| compound | space group | functional | remark | hole mass (harmonic mean over directions) [m_e] |
|---|---|---|---|---|
| Y₂OH₄ | R-3m | r2SCAN-L | - | 0.144 |
| RbLiTe | P-6m2 | AM05 | - | 0.803 |
| Sc3InAlN5 | Imm2 | r2SCAN+SOC | - | 0.480 |
| Al₂Sr₂Si₂P₃N₃ | P1 | BLYP | doubtful | 0.692 |